Calculated properties

| formula | symmetry | system | method | remark | result |
|---|---|---|---|---|---|
| Ta2Si | I4/mcm | free-standing 0.84 nm diameter [110] nanowire, 30 atoms per repeat, as Ta20Si10 | RPBE on rescaled r2SCAN geometries | not checked against measurements; partly reconstructed from the ideal cut | per-atom excess energy E_exc vs. bulk (0 K) 1.226 eV atom⁻¹; effective surface energy γ_eff at 0 K (excess energy per nominal area) 2.52 J m⁻² |
| CHCCCH(ads) on Ir(100) | - | - | RPBE//rev-vdW-DF2 | the same calculation in rev-vdW-DF2 missed its lab check | Ead (negative = bound) -3.90 eV; formation energy referenced to gas-phase CH₄ and H₂ 5.11 eV |
| near-surface H out-diffusion in Pd(111) | - | H_sub → H_ads between lowest-energy sites, starting depth ≤ 2.15 Å, weakest-bound of 6 adatoms per cell (10.1 nm⁻²), the rest coadsorbed | RPBE on rescaled rev-vdW-DF2 geometries | not checked against measurements | overall energy barrier without zero-point correction 0.02 eV |
| Pt(CH₂CHCH₂)₂(ads) → Pt(CH₂CHCH₂)(CH₂CHCH)(ads) + H(ads) on Si-terminated PtSi(011), axes b < a < c, at an I precoverage of 5.7 nm⁻² | - | lateral cell area: 1.58 nm² | harmonic transition-state theory on optB88-vdW//rev-vdW-DF2 | the same calculation in rev-vdW-DF2 missed its lab check on clean surfaces' barriers; only an estimate, as no saddle converged; may be too fast, as any rise to the separated fragments isn't counted | log10 of the reactive sticking coefficient at 300 °C, neglecting site blocking by the layer -9.1 |
| a Si vacancy with added H near the interface of Si3N4 on Si(001) | - | 3.8 Å into the Si from interface 1 | r²SCAN | one site in one model; the defect moves or rebonds away from this site; includes a wider rearrangement of the stack; its rebonding leaves an atom further out short of a bond; the passivant doesn't stay bonded at the defect; not checked against measurements | energy required to move the bound H to an interstitial site 8.5 Å into the Si when the Fermi level lies at mid-gap of Si 1.60 eV |
| interstitial O near the interface of amorphous HfO2 on amorphous InGaZnO4 | - | 0.0 Å into the amorphous HfO2 from interface 1, bonded to 2 O at charge +2, bonded to 1 Ga + 1 Hf + 1 Zn at charge -2 | HSE06 | one site in one model; the defect moves or rebonds away from this site | net magnetic moment (spin only) in charge state -1 1 μB; shortest bond length of the O atom, to Zn, charge state -1 1.975 Å; atomic charge of O in the intrinsic atomic orbital basis, charge state -1 -0.78 e; peak single-atom spin from Hirshfeld population analysis, on O, in the -1 charge state 0.66 μB |
| one Sr atom on a substrate-free GaSe single layer with an isolated Se vacancy in the uppermost Se plane | - | at its adsorption site for approach from above | r2SCAN+rVV10 | - | Bader effective charge of Sr, positive for electron loss 1.51 e; site-projected moment of Sr (Hirshfeld scheme) 0.00 μB; total magnetisation 0.0 μB; closest Sr–Se distance 2.85 Å; closest Sr–Ga distance 3.05 Å |
| a-In-Ga-O (cation ratio In:Ga = 3:1) | - | O atom (bonded to 3 In and 1 Ga; 3.52 Å from the defect) at interstitial H (charge +1; as a hydroxyl; nearest metals In at 2.4 Å, In at 2.4 Å, In at 2.8 Å, In at 2.9 Å and In at 2.9 Å) | LAK on r2SCAN geometries | such values missed their lab check; a learned potential made the glass | ¹⁷O quadrupole coupling constant (C_Q) 2.55 MHz |
| SiH2Cl adsorbed on Ru/Si-terminated CsCl-type RuSi(110) precovered with 16.5 Ru per nm² | - | lateral cell area: 0.97 nm² | rev-vdW-DF2 | the program warned about an electronic state; an adsorbed state may be short-lived | nearest surface Ru distance from adsorbate Si 2.30 Å; nearest surface Ru distance from adsorbate Cl 2.34 Å; d_Si–H of the adsorbed species 1.50 Å; d_Si–Cl of the adsorbed species 2.28 Å |
| amorphous In-Ga-Zn oxide (In:Ga:Zn = 1:1:2) | - | O atom (bonded to 1 In and 2 Ga; 3.49 Å from the defect) at two interstitial H from a split H2 (charge 0; as one H on metal and a hydroxyl; the metals nearest to either H are Zn at 1.6 Å, Zn at 2.5 Å, In at 2.6 Å, In at 2.6 Å and In at 2.8 Å) | r²SCAN | such values missed their lab check; a learned potential made the glass | ¹⁷O quadrupole coupling constant (C_Q) 6.35 MHz; asymmetry parameter of the nuclear quadrupole interaction 0.11 |
| fluorine-terminated bixbyite-type Y₂O₃(111) with a F surface density of 9.3 nm⁻² | - | etch step HCl(g) → Cl (on 1 Y) + H (on 1 O) (HCl splitting its H-Cl bond, starting over Y and O), A = 1.94 nm² per surface cell | r2SCAN+rVV10 | not checked against measurements; no saddle was found; the surface has many forms, and lower ones may exist | activation energy from the initial state 0.00 eV |
| gas-phase ligand exchange between BHCl₂ and SiH₄ to form BH₂Cl and SiH₃Cl | - | - | transition-state theory with Eckart tunneling on CCSD(T)//ωB97X-D3(BJ) | not checked against measurements | log₁₀ of the second-order rate constant (cm³ molecule⁻¹ s⁻¹) in the infinite-pressure limit at 100 °C -26.5; log₁₀ of the second-order rate constant (cm³ molecule⁻¹ s⁻¹) in the infinite-pressure limit at 200 °C -23.7; log₁₀ of the second-order rate constant (cm³ molecule⁻¹ s⁻¹) in the infinite-pressure limit at 300 °C -21.8; log₁₀ of the second-order rate constant (cm³ molecule⁻¹ s⁻¹) in the infinite-pressure limit at 400 °C -20.4 |
| ordered AlSb₀.₇₅As₀.₂₅ | No. 215 | P dopant on an Al site, ordered alloy, under the most favorable growth conditions for the defect, Δμ_P = -0.98 eV and Δμ_Al = -0.48 eV relative to the elemental phases | r2SCAN+rVV10 with HSE06 band edges | the defect may not keep this charge in a larger cell; not checked against measurements | formation energy E_f of the defect with charge -1 for a Fermi level at the top of the valence band 4.46 eV |
| Ta₂AlC | No. 194 | vanadium diffusing by the vacancy mechanism, substituting for Al, as a complex with a vacant Al site | PBEsol on r2SCAN geometries | not checked against measurements; a lower resting form in this method isn't counted; activation energies built on it missed their lab check | migration energy in the (001) plane 1.10 eV; peak energy of the highest impurity–vacancy exchange step, measured from the most strongly bound impurity–vacancy pair 1.10 eV |
| SnSSe-on-SnSe₂ bilayer, AbC AbC stacked, with the SnSSe layer ordered S-Sn-Se upward | - | stacking listed bottom to top, anions in uppercase, layers strained to a common in-plane lattice constant | HSE06-D3(BJ) on r2SCAN+rVV10 geometries | not checked against measurements | potential step (top vacuum minus bottom vacuum) 251.8 mV |
| rutile SnO₂(110), hydroxylated with 4.7 terminal OH/nm² and 4.7 bridging OH/nm² | - | reaction O-GaEt2* + H2O → O-GaEt(OH)* + C2H6 (co-reactant's ligand exchange; following O-H* + GaEt3 → O-GaEt2* + C2H6; the grafted Ga is bonded to one O and one OH of the surface), lateral cell area of 1.29 nm² | transition-state theory on HSE06-D3(BJ)//r2SCAN+rVV10 | r2SCAN+rVV10 missed its lab check on barriers; sensitive to the slab's thickness | log10 of the reaction rate per free site in s⁻¹ from the gas at 1 Torr and 100 °C -5.2; log10 of the reaction rate per free site in s⁻¹ from the gas at 1 Torr and 200 °C -3.7; log10 of the reaction rate per free site in s⁻¹ from the gas at 1 Torr and 300 °C -2.7; log10 of the reaction rate per free site in s⁻¹ from the gas at 1 Torr and 400 °C -2.0; log10 of the rate constant in s⁻¹ from the adsorbed state at 100 °C -3.6; log10 of the rate constant in s⁻¹ from the adsorbed state at 200 °C -0.2 |
| heavily antimony-doped AlN (P63mc, 2.78% of the nitrogen replaced, 1.3×10²¹ dopant atoms/cm³) | - | periodic dopants in the neutral charge state, lattice vectors of the r2SCAN-relaxed undoped host, spin-orbit effects omitted | r²SCAN | not checked against measurements | theoretical band centre of the Sb p gap band above the VBM 1.72 eV; theoretical lower edge of the Sb p gap level relative to the VBM 1.43 eV; theoretical Sb p gap-level top, E − EV 2.09 eV; occupied fraction of the Sb p-like level inside the energy gap 100 %; projected weight on Sb of the Sb p-orbital gap state 50 % |
| SiC | No. 186 | Ga_Si at the C core of the vacancy-type Frank partial, 4H polytype, b = 1/4[0001], ξ along ⟨11-20⟩, faulted (0001) plane, lowest-energy core among those searched, 12.3 Å line length per defect | HSE06 on r2SCAN geometries | the same calculation in r2SCAN missed its lab check in Si; the clean core has a lower form, which was corrected for | binding energy to the dislocation (positive = attractive) at a Fermi level 0.74 eV above the VBM 2.39 eV; binding energy to the dislocation (positive = attractive) at a Fermi level 2.27 eV above the VBM 0.87 eV |
| amorphous phase of In-Ga-Zn-O with 3:2:1 cation stoichiometry | - | O atom (bonded to 2 In, 1 Ga and 1 Zn; 3.12 Å from the defect) at interstitial H (charge -1; as a hydroxyl; nearest metals Zn at 2.4 Å, Zn at 2.6 Å, Ga at 2.7 Å, In at 2.7 Å and In at 3.0 Å) | r²SCAN | such values missed their lab check; a learned potential made the glass; metals trap two of the electrons, and in HSE06 such forms are almost never as stable as charge +1; includes a lasting rearrangement of the glass | ¹⁷O quadrupole coupling constant (C_Q) 2.86 MHz; asymmetry parameter of the nuclear quadrupole interaction 0.57 |
| the aqueous cleavage of the Si-Si bond of SiH-Si at a corner of a ten-atom cage cut from silicon and capped with H, as on a (111) face (a cluster model of silicon) by water (helped by H3PO4) | - | 3 further explicit waters, etchant at 1 mol/L, associative path | r2SCAN-D4/SMD//B3LYP-D4 | this method missed its lab check | ΔG‡ at 25 °C (maximum rise in G from the reactants or any prior minimum) 160.3 kJ mol⁻¹; log10 k (Eyring, per bond, k in s⁻¹, 25 °C, 1 M etchant) -15.3 |
| a-Ga-Zn-O (cation ratio Ga:Zn = 5:1) | - | O atom (bonded to 3 Ga; to 3 Ga and 1 Zn without the defect; 2.61 Å from the defect) at an O vacancy holding two H (charge +2; as one H on metal and a hydroxyl; the missing O was bonded to 3 Ga; nearest metals Ga at 1.6 Å, Ga at 2.6 Å, Ga at 3.0 Å, Ga at 3.3 Å and Ga at 3.3 Å) | LAK on r2SCAN geometries | such values missed their lab check; a learned potential made the glass | ¹⁷O quadrupole coupling constant (C_Q) 5.52 MHz |
| SiH₃Cl* → SiH₂Cl* + H* on the Si-terminated NiSi₂(111) surface with 5.2 CH₂CHCH₂/nm² preadsorbed | - | lateral cell area: 1.15 nm² | optB88-vdW//rev-vdW-DF2 | the same calculation in rev-vdW-DF2 missed its lab check on clean surfaces' barriers; the layer has a lower arrangement that the search missed; the surface itself rearranges; the layer rearranges into a higher form than its reference, and a lower one may exist; the search may have missed a lower arrangement of the layer | saddle-point energy with respect to the gaseous reactant 1.18 eV; transition-state energy relative to that on the clean surface, both referenced to the gas phase 0.97 eV |
| bare buckled-dimer Ge(100), p(2×2) cell, following sulfur adsorption to 6.3 × 10¹⁴ cm⁻² | - | A = 1.28 nm² per surface cell | RPBE//r2SCAN+rVV10 | a rebuilt layer, which a real surface needn't reach; r2SCAN+rVV10 missed its lab check on level shifts | vacuum-level shift ΔE_vac from the unmodified surface, with the slab-interior potential as reference 0.83 eV |
| amorphous In-Ga oxide (In:Ga = 1:2) | - | O atom (bonded to 2 In and 1 Ga; 2.94 Å from the defect) at an O vacancy (charge 0; the missing O was bonded to 1 In and 2 Ga; nearest metals Ga at 1.2 Å, In at 2.2 Å, Ga at 2.6 Å, Ga at 2.8 Å and Ga at 3.5 Å) | HSE06 on r2SCAN geometries | such values missed their lab check; a learned potential made the glass; the sign means little, as η is near 1 | ¹⁷O quadrupole coupling constant (C_Q) -5.13 MHz |
| a-Ga-Zn-O (cation ratio Ga:Zn = 2:1) | - | Ga atom (bonded to 4 O; 3.81 Å from the defect) at an O vacancy (charge 0; the missing O was bonded to 2 Ga and 1 Zn; nearest metals Zn at 1.3 Å, Ga at 1.6 Å, Ga at 2.8 Å, Ga at 3.2 Å and Ga at 3.5 Å) | r²SCAN | not checked against measurements; a learned potential made the glass; includes a lasting rearrangement of the glass; with the core hole its sign may differ | initial-state Ga 1s core-level binding energy shift relative to the Ga average in the defect-free film 0.24 eV; change in the atom's initial-state Ga 1s binding energy on introducing the defect -0.07 eV |
| amorphous phase of In-Ga-Zn-O with 3:1:1 cation stoichiometry | - | O atom (bonded to 3 In and 1 Ga at 1.93 to 2.30 Å), quenched sample no. 5, free of defects | LAK on r2SCAN geometries | such values missed their lab check; a learned potential made the glass | ¹⁷O quadrupole coupling constant (C_Q) 1.65 MHz |
| a C dangling bond (backed by three Si) near the interface of SiO2 on the polar faces of 4H-SiC (model 3) | - | 0.8 Å into the 4H-SiC from interface 2, the C face, (000-1), of 4H-SiC against SiO2, total charge 0, reaction: C• + H2 → C-H + H | HISS | one path at one site in one model; the same calculation in HSE06 missed its lab check | energy change from the isolated neutral dangling bond and gaseous H₂ to the initial state 0.20 eV; TS energy referenced to the separated reactants, neutral dangling bond and gas-phase H₂ 0.50 eV; ΔEFS vs. DB⁰ + H₂(g) 0.13 eV; reaction energy for infinitely separated reactants and products 0.00 eV |
| reaction Ru(MeCp)2* → Ru(cyclo[C(CH2)CHCHCHCH])(MeCp)* + H* on Ru(0001) precovered with 7.5 NH per nm² | - | lateral cell area: 1.59 nm² | r2SCAN+rVV10//rev-vdW-DF2 | the same calculation in rev-vdW-DF2 missed its lab check on clean surfaces' barriers; the layer has a lower arrangement that the search missed | activation barrier relative to the adsorbed reactant 0.82 eV |
| a-In-Zn-O (cation ratio In:Zn = 1:2) | - | Zn atom (neighbours O at 1.92, 1.92 and 1.94 Å; nearest metal Zn at 2.86 Å; 2.52 Å from the defect) at an O vacancy (charge +2; the missing O was bonded to 1 In and 3 Zn; nearest metals Zn at 2.0 Å, Zn at 2.1 Å, Zn at 2.5 Å, In at 2.8 Å and In at 2.9 Å) | r²SCAN | not checked against measurements; a learned potential made the glass; includes a lasting rearrangement of the glass; without the cell's charged background, about 0.2 eV higher per unit of positive charge; with the core hole its sign may differ | initial-state Zn 1s core-level binding energy shift relative to the Zn average in the defect-free film 0.84 eV; change in the atom's initial-state Zn 1s binding energy on introducing the defect 1.02 eV |
| an O vacancy with added Cl near the interface of amorphous HfO2 on amorphous SiO2 | - | 2.7 Å into the amorphous HfO2 from interface 1 | HSE06 | one site in one model; this method missed its lab check | Fermi contact coupling of 17O at the atom carrying the most spin, charge state +2 -51.9 MHz |
| reaction Ru(chd)(CO)3* → Ru(cyclo[CH2CHCHCHCHCH])(CO)3* + H* on Al-terminated RuAl(100) precovered with 14.9 Al per nm² | - | 1.61 nm² cell, chd: 1,3-cyclohexadiene | rev-vdW-DF2 | this method missed its lab check on clean surfaces' barriers; the layer is metastable; it binds differently on the clean surface | transition-state energy relative to that on the clean surface, both referenced to the gas phase 1.16 eV |
| Fe adatom on Ag(111) | - | no chemical reaction with the support | RPBE | the same calculation in r2SCAN+rVV10 missed its lab check | Eb = E_slab + E_atom − E_slab+atom 1.80 eV |